Formula; Symmetry; Case; Method; Remark; Result
NbN; P-6m2; Ti on Nb's site, rich limits set by the pure elements or spontaneous vacancies, ignoring other compounds; RPBE on r2SCAN geometries; not checked against measurements; "Ti impurity formation energy in the Nb-rich limit, referenced to bulk Ti -0.56 eV; Ti impurity formation energy in the N-rich limit, referenced to bulk Ti -2.47 eV"
cubic HfC; Fm-3m; boron trapped by the hafnium vacancy, B next to 4 C, host C displaced off the lattice sites, including the vacancy's formation, B taken from B2H6 with release of H2, removed Hf referred to the pure element; r2SCAN+rVV10 on rescaled r2SCAN geometries; not checked against measurements; "E_sol (no ZPE) 7.34 eV; heat of solution with the ZPE correction calculated in r2SCAN 6.99 eV"
NbSi2; P6222; Mn on Nb's site; r2SCAN; not checked against measurements; solution energy of Mn relative to bulk Mn and bulk Nb 1.74 eV
amorphous ZrSiO4; -; one Kr atom, at one cell's lowest site, centred 1.82 Å from the nearest atom of the undisturbed glass, closest contact Kr to O 2.80 Å; r2SCAN+rVV10; "not checked against measurements; a learned potential made the glass; bonds of the glass change"; "insertion energy (from the gas phase, negative when bound) 0.51 eV; ZPE term in the dissolution energy 0.02 eV"
orthorhombic IrSi; Pnma; Fe_{Ir} center, rich limits set by the pure elements or spontaneous vacancies, ignoring other compounds; r2SCAN; not checked against measurements; "Fe impurity formation energy in the Ir-rich limit, referenced to bulk Fe 0.84 eV; Fe impurity formation energy in the Si-rich limit, referenced to bulk Fe -0.63 eV"
hexagonal TaN; P-62m; phosphorus trapped by the tantalum vacancy, the lowest of the inequivalent Ta sites, P next to 3 N, including the vacancy's formation, P taken from P2 gas, removed Ta referred to the pure element; RPBE on rescaled r2SCAN geometries; not checked against measurements; "E_sol (no ZPE) 3.26 eV; heat of solution with the ZPE correction calculated in r2SCAN 3.31 eV"
cubic TiC; Fm-3m; Fᵢ center, most stable site, F takes a site of C and pushes that atom out, F next to 6 Ti and 1 C, host C displaced off the lattice sites, F taken from HF with release of H2; RPBE on rescaled r2SCAN geometries; not checked against measurements; "E_sol (no ZPE) 2.12 eV; heat of solution with the ZPE correction calculated in r2SCAN 2.07 eV"
hexagonal Pd₂Si; P-62m; Ni_{Pd} center, the lowest of the inequivalent sites, rich limits set by the pure elements or spontaneous vacancies, ignoring other compounds; PBEsol on r2SCAN geometries; not checked against measurements; "Ni impurity formation energy in the Pd-rich limit, referenced to bulk Ni 0.31 eV; Ni impurity formation energy in the Si-rich limit, referenced to bulk Ni -0.84 eV"
interstitial Pt in amorphous Al₂O₃; -; charge +4, Fermi level at mid-gap, mean over cells' lowest sites; r2SCAN+rVV10 on r2SCAN geometries; "not checked against measurements; a learned potential made the glass; charge or spin leaves the guest in some cells; an electronic state is unsure"; "solution energy with respect to elemental bulk Pt 9.10 eV; E_sol (ref. free Pt atom) 2.99 eV"
hexagonal Ti₃SiC₂; P6₃/mmc; Rh_{Si} center; r2SCAN; not checked against measurements; solution energy of Rh relative to bulk Rh and bulk Si 0.14 eV